First-principles data

Ni4SiGe3 (space group R3)
functional: AM05
density of states at the Fermi level: 0.318 states/eV per atom

Bi2Ga2AlN5 (space group I-4m2)
functional: r²SCAN
remark: doubtful
density of states at the Fermi level: 0.075 states/eV per atom

CoPd3Si4 (space group Pm), +2.4% biaxial strain in the (001) plane
functional: GGA-PBE
density of states at the Fermi level: 0.270 states/eV per atom

Cu7Zn (space group P2/m)
functional: GGA-PBEsol
density of states at the Fermi level: 0.296 states/eV per atom

HgGeN2 (space group P-6m2)
functional: LDA
remark: doubtful
density of states at the Fermi level: 0.454 states/eV per atom
average v_F: 3.056 10⁵ m/s

Gd2Au2GaBi (space group P-6m2)
functional: GGA-PBEsol
density of states at the Fermi level: 0.643 states/eV per atom
spin polarization ratio near the Fermi energy: -17.75 %
largest local magnetic moment (spin contribution): 7.023 μB

MgCoO2 (space group R-3m), at 8 GPa
functional: PW91
density of states at the Fermi level: 0.627 states/eV per atom
average v_F: 1.476 10⁵ m/s
spin polarization ratio near the Fermi energy: -100 %
largest local magnetic moment (spin contribution): 2.537 μB

PtZnSn2 (space group P-3m1)
functional: LDA
density of states at the Fermi level: 0.364 states/eV per atom
average v_F: 9.563 10⁵ m/s

PtNi3Al4 (space group P4/mmm), +1.6% biaxial strain in the (001) plane
functional: LDA
density of states at the Fermi level: 0.398 states/eV per atom

RuSi2 (space group Fm-3m), on the lattice of CoSi2
functional: revPBE
density of states at the Fermi level: 0.705 states/eV per atom
single-crystal elastic constant C11: 283.6 GPa
single-crystal elastic constant C12: 328.8 GPa
single-crystal elastic constant C44: -57.47 GPa

Hf2NbC3 (space group P-3m1), on the lattice of Ta2NbC3
functional: GGA-PBE
density of states at the Fermi level: 0.251 states/eV per atom

GeTe (space group P6_3/mmc)
functional: GGA-PBEsol
density of states at the Fermi level: 0.164 states/eV per atom
average v_F: 6.167 10⁵ m/s
energy relative to the rock-salt phase: 59.17 meV/atom